DFT results

With HSE06 at r2SCAN's lattice, we obtain for a pair made of a C substitutional and a Zn substitutional in diamond cubic Si [Fd3̄m] (charge -1, Cs but nearly C3v symmetry, local vibrational mode: the 3rd highest of 3) a harmonic vibrational frequency (64-site supercell, single k-point) of 547 cm⁻¹.